Calculated properties

## gaseous SiH3(CH2SiMe3), name: (trimethylsilylmethyl)silane
PBE0-D3(BJ)//ωB97X-D3(BJ) results
remark: not checked against measurements
vertical ionization energy: 9.87 eV
adiabatic ionization energy: 9.02 eV

## gaseous SiH2(NsBu2), name: (di-sec-butylamido)dihydridosilicon
B2GP-PLYP-D3(BJ)//ωB97X-D3(BJ) results
remark: not checked against measurements
vertical ionization energy: 6.57 eV
adiabatic ionization energy: 5.86 eV
vertical electron affinity: 0.24 eV
adiabatic electron affinity: 1.04 eV
anion vertical detachment energy: 1.82 eV

## gaseous PGMEA, name: 1-methoxy-2-propyl acetate
PBE0-D3(BJ)//ωB97X-D3(BJ) results
vertical ionization energy: 9.44 eV

## gaseous WF6, name: tungsten hexafluoride
r2SCAN-D4//ωB97X-D3(BJ) results
remark: not checked against measurements
vertical ionization energy: 14.36 eV
adiabatic ionization energy: 13.74 eV
vertical electron affinity: 2.10 eV
adiabatic electron affinity: 2.67 eV
anion vertical detachment energy: 3.13 eV

## gaseous NiO(OH), name: hydroxooxonickel
ωB97M-V//ωB97X-D3(BJ) results
remark: not checked against measurements; spin-contaminated
vertical ionization energy: 10.76 eV

## gaseous PtF2, name: platinum difluoride
PBE0-D3(BJ)//ωB97X-D3(BJ) results
remark: not checked against measurements
vertical ionization energy: 11.40 eV
adiabatic ionization energy: 11.30 eV
vertical electron affinity: 2.89 eV
adiabatic electron affinity: 3.07 eV
anion vertical detachment energy: 3.32 eV

## gaseous Hf(MeCp)2(OMe), name: methoxobis(methylcyclopentadienyl)hafnium
r2SCAN-D4//ωB97X-D3(BJ) results
remark: not checked against measurements
vertical ionization energy: 5.44 eV
adiabatic ionization energy: 5.37 eV

## gaseous Si(CF3)2, name: bis(trifluoromethyl)silicon
PBE0-D3(BJ)//ωB97X-D3(BJ) results
remark: not checked against measurements
vertical ionization energy: 10.26 eV
adiabatic ionization energy (the cation is rearranged): 7.63 eV
vertical electron affinity: 2.16 eV
anion vertical detachment energy: 2.68 eV

## gaseous SOF2, name: thionyl fluoride
PBE0-D3(BJ)//ωB97X-D3(BJ) results
remark: not checked against measurements
vertical ionization energy: 12.45 eV
adiabatic ionization energy: 12.01 eV
anion vertical detachment energy: 3.61 eV

## gaseous BH2(NEtMe), name: (ethylmethylamino)borane
r2SCAN-D4//ωB97X-D3(BJ) results
remark: this method's mean absolute error is over its lab check's limit
vertical ionization energy: 9.27 eV

## gaseous LaFCl2, name: dichlorofluorolanthanum
r2SCAN-D4//ωB97X-D3(BJ) results
vertical ionization energy: 10.52 eV

## gaseous FeCl2(CO), name: carbonyldichloroiron
ωB97M-V//ωB97X-D3(BJ) results
remark: not checked against measurements
vertical ionization energy: 9.89 eV
adiabatic ionization energy: 9.66 eV
vertical electron affinity: 1.57 eV
adiabatic electron affinity: 2.25 eV
anion vertical detachment energy: 3.04 eV

## gaseous NiCp(OH), name: (cyclopentadienyl)(hydroxo)nickel
ωB97M-V//ωB97X-D3(BJ) results
remark: not checked against measurements; spin-contaminated
vertical ionization energy: 8.45 eV
adiabatic ionization energy: 8.20 eV

## gaseous AlH(NMe3), name: hydrido(trimethylamine)aluminium
B2GP-PLYP-D3(BJ)//ωB97X-D3(BJ) results
remark: not checked against measurements
vertical ionization energy: 6.44 eV
adiabatic ionization energy: 6.08 eV

## gaseous SnF2(NH2)2, name: diamidodifluorotin
r2SCAN-D4//ωB97X-D3(BJ) results
remark: not checked against measurements
vertical ionization energy: 10.05 eV
adiabatic ionization energy: 9.47 eV
vertical electron affinity: 0.24 eV
adiabatic electron affinity: 1.31 eV
anion vertical detachment energy: 2.50 eV

## gaseous SiMeF3, name: trifluoro(methyl)silane
PBE0-D3(BJ)//ωB97X-D3(BJ) results
remark: not checked against measurements
vertical ionization energy: 12.90 eV
adiabatic ionization energy: 11.58 eV

## gaseous WOS, name: oxosulfidotungsten
PBE0-D3(BJ)//ωB97X-D3(BJ) results
remark: not checked against measurements; a ground state's spin is unsure
vertical ionization energy: 8.36 eV
adiabatic ionization energy: 8.29 eV
vertical electron affinity: 2.17 eV
adiabatic electron affinity: 2.33 eV

## gaseous MoCl4(NMe2), name: tetrachloro(dimethylamido)molybdenum
ωB97M-V//ωB97X-D3(BJ) results
remark: not checked against measurements
vertical ionization energy: 8.79 eV
adiabatic ionization energy: 8.53 eV
vertical electron affinity: 3.46 eV
adiabatic electron affinity: 3.76 eV
anion vertical detachment energy: 3.93 eV

## gaseous CF2=CFCH=CH2, name: 1,1,2-trifluoro-1,3-butadiene
CCSD(T)//ωB97X-D3(BJ) results
vertical ionization energy: 9.46 eV
adiabatic ionization energy: 9.06 eV
adiabatic electron affinity: -0.08 eV

## gaseous MoO(acac), name: (acetylacetonato)oxomolybdenum
PBE0-D3(BJ)//ωB97X-D3(BJ) results
remark: not checked against measurements; a ground state's spin is unsure
vertical ionization energy: 6.54 eV
adiabatic ionization energy: 6.46 eV
vertical electron affinity: 0.80 eV
adiabatic electron affinity: 0.98 eV

## gaseous Re(NH2), name: amidorhenium
r2SCAN-D4//ωB97X-D3(BJ) results
remark: not checked against measurements
vertical ionization energy: 6.94 eV
adiabatic ionization energy: 6.91 eV
vertical electron affinity: 0.58 eV

## gaseous C2Cl4, name: tetrachloroethylene
B2GP-PLYP-D3(BJ)//ωB97X-D3(BJ) results
vertical ionization energy: 9.36 eV
adiabatic ionization energy: 9.08 eV
adiabatic electron affinity: 0.59 eV

## gaseous MgHCl, name: chlorohydridomagnesium
CCSD(T)//ωB97X-D3(BJ) results
remark: not checked against measurements
vertical ionization energy: 10.89 eV
adiabatic ionization energy: 10.38 eV
adiabatic electron affinity: 0.52 eV
anion vertical detachment energy: 1.16 eV

## gaseous TaCl4(O2CH), name: tetrachloro(formato)tantalum
ωB97M-V//ωB97X-D3(BJ) results
remark: not checked against measurements
vertical ionization energy: 11.33 eV
adiabatic ionization energy: 10.25 eV
vertical electron affinity: 2.33 eV
adiabatic electron affinity: 2.63 eV
anion vertical detachment energy: 2.93 eV

## gaseous MnMe, name: methylmanganese
CCSD(T)//ωB97X-D3(BJ) results
remark: a ground state's spin is unsure
vertical ionization energy: 6.75 eV

## gaseous Ir(MeCp)(cod), name: (1,5-cyclooctadiene)(methylcyclopentadienyl)iridium
r2SCAN-D4//ωB97X-D3(BJ) results
remark: not checked against measurements
vertical ionization energy: 6.88 eV
adiabatic ionization energy: 6.49 eV

## gaseous Ru(dmpd), name: (2,4-dimethylpentadienyl)ruthenium
r2SCAN-D4//ωB97X-D3(BJ) results
remark: not checked against measurements
vertical ionization energy: 5.70 eV
adiabatic ionization energy: 5.54 eV
vertical electron affinity: 0.57 eV
adiabatic electron affinity: 0.71 eV
anion vertical detachment energy: 0.78 eV

## gaseous NbO(NH2), name: amidooxoniobium
CCSD(T)//ωB97X-D3(BJ) results
remark: not checked against measurements
vertical ionization energy: 7.00 eV
adiabatic ionization energy: 6.77 eV
vertical electron affinity: 0.97 eV

## gaseous (SiMe2OMe)2O, name: 1,3-dimethoxytetramethyldisiloxane
r2SCAN-D4//ωB97X-D3(BJ) results
remark: this method's mean absolute error is over its lab check's limit
vertical ionization energy: 8.89 eV

## gaseous GeMe3(NHtBu), name: (tert-butylamino)trimethylgermane
B2GP-PLYP-D3(BJ)//ωB97X-D3(BJ) results
remark: not checked against measurements
vertical ionization energy: 8.06 eV
adiabatic ionization energy: 7.52 eV

## gaseous TaF4(NH2), name: amidotetrafluorotantalum
ωB97M-V//ωB97X-D3(BJ) results
remark: not checked against measurements
vertical ionization energy: 11.34 eV
adiabatic ionization energy: 10.02 eV
vertical electron affinity: 0.29 eV
adiabatic electron affinity: 0.81 eV
anion vertical detachment energy: 1.48 eV

## gaseous AuCl(N2), name: chloro(dinitrogen)gold
PBE0-D3(BJ)//ωB97X-D3(BJ) results
remark: not checked against measurements
vertical ionization energy: 10.09 eV
adiabatic ionization energy: 10.09 eV
vertical electron affinity: 0.31 eV
adiabatic electron affinity (the anion is in loosely held pieces): 0.90 eV
anion vertical detachment energy (the anion is in loosely held pieces): 2.39 eV